Calculated properties

## monoclinic Al₄Si₄As₃P in Cm, #8
rev-vdW-DF2 results
remark: doubtful: it includes the strain energy of another functional's geometry
mixing enthalpy with respect to P3m1 AlSiP and P3m1 AlSiAs: 1.325 meV/atom

## hexagonal ScSH in P6̄m2, #187
PBEsol results
atomic volume: 12.0 Å^3/atom